Computed values

## bond-breaking step MoO2I2* → MoO2I* + iodine adatom on molybdenum (321) with a preadsorbed CO density of 7.2 nm⁻², in-plane cell area 1.11 nm²
rev-vdW-DF2 results
remark: the saddle has no imaginary mode on a rigid slab; the surface itself rearranges; the layer rearranges into a higher form than its reference, and a lower one may exist
Mo-I distance in the transition state (breaking bond): 3.48 Å
net Bader charge on the adsorbate in the transition state: -1.83 e
zero-point correction to the forward barrier: -0.01 eV